Compound & Space group & Method & Remark & Result \\
\hline
Tl2TiGe3O9 & P63/m & r2SCAN & - & Vzz(Ge) 8.20 ×10²¹ V/m²; ηQ(Ge) 0.87; magnitude of the Ge quadrupole coupling constant 38.9 MHz; frequency of the uppermost Ge NQR line 6.07 MHz \\
RuI2Cl & Amm2, #38 & HSE06 & - & calculated band gap Eg 0.83 eV \\
BaPt3P & P4/nmm, #129 & r2SCAN & metallic, and in good metals electrons carry most of the heat & B/G 2.65; longitudinal wave speed cL 3.88 km/s; shear-wave speed cs 1.95 km/s; average elastic wave velocity vm 2.18 km/s; θ_Debye 241 K; minimum lattice contribution to the thermal conductivity 0.60 W m-1 K-1 \\
EuI3 & Cmcm & r2SCAN+rVV10 & - & Fermi-level DOS including spin-orbit effects 1.23 per eV per atom \\
CrSn2F6 & P-1, #2 & r2SCAN+U+rVV10 & - & hole effective mass mh* at 3° from [010] 11 m0 \\
Co2Ni & Cmcm & r2SCAN & - & Vzz(Co) -0.56 ×10²¹ V/m²; ηQ(Co) 0.46; magnitude of the Co quadrupole coupling constant 5.69 MHz; frequency of the uppermost Co NQR line 1.19 MHz; Vzz(Ni) -0.30 ×10²¹ V/m²; ηQ(Ni) 0.85 \\
Sc4Ir2Au & R-3m, #166 & r2SCAN & - & V/N 19.2 Å3/atom \\
CsNa2TlF6 & R3, #146 & r2SCAN shifted to the HSE06 gap & - & long-wavelength limit of the optical refractive index n∞ 1.49; electronic dielectric constant 2.23; refractive index at 589 nm 1.51; static electronic birefringence 0.005; optical birefringence at 589 nm 0.006; Abbe's number 50 \\
ScIrGe & P4/nmm, #129 & r2SCAN & - & mean Bader basin volume V_Bader of Sc 11.6 Å³; mean Bader basin volume V_Bader of Ir 19.4 Å³; mean Bader basin volume V_Bader of Ge 21.8 Å³ \\
Ca3PtZn2 & Pnma, #62 & r2SCAN & - & density of electronic states at εF 0.63 per eV per atom \\
FePd6Zn5 & C2/m, #12 & r2SCAN & - & total magnetic moment per atom 0.00 μB per atom \\
V4O7F5 & P1 & r2SCAN+U & - & ΔEf -2.56 eV/atom \\